First-principles data

formula	symmetry	system	functional	bulk modulus [GPa]
Mg4CoCu3	P4/mmm	-	GGA-PBEsol	80
SrNiBr$_{6}$	R$\bar{3}$	-	HSE	21
FeNi$_{8}$Au$_{2}$	C2/m	-	EAM (force field)	145
Sc$_{3}$As$_{2}$Se	C2/c	-	MACE-MPA-0 (machine-learned potential)	78
InAl3P3As	P3m1	on the lattice of GaAl3P3As	HSE	103
Co$_{6}$CdHg$_{2}$Si$_{3}$	Cmmm	-	PET-OMat-S (machine-learned potential)	154
BaGa$_{2}$Se$_{2}$Te$_{2}$	Cccm	-	HSE	25
Ta$_{2}$Mo$_{5}$	C2/m	cell parameters taken from V$_{2}$Mo$_{5}$	HSE	376
IrSn	R$\bar{3}$m	-	r²SCAN	173
In4GaN4As	I-4m2	-	MACE-MPA-0 (machine-learned potential)	96
MnRhNi$_{6}$	Fmmm	-	MACE-MPA-0 (machine-learned potential)	193
C7H6N4Te3	P-1	-	rVV10	12
CdHfPd$_{2}$	Fm$\bar{3}$m	-	LDA	176
MgScSi$_{6}$	P4/mmm	cell parameters taken from MgScGa$_{6}$	r²SCAN	54
LaIrAl	P$\bar{6}$2m	-	SevenNet-l3i5 (machine-learned potential)	103
BaSrPb$_{4}$O$_{6}$	Amm2	-	SevenNet-l3i5 (machine-learned potential)	35